Q: What does vdW-DF2 give for orthorhombic TaCo6Al5 (space group Cmmm) (remark: doubtful: it includes the strain energy of another functional's geometry)?
A: The ΔEf is -0.52 eV per atom.

Task: estimate the HSE06 result for cubic UIrSb (space group F-43m).
Answer: ΔEf -0.79 eV per atom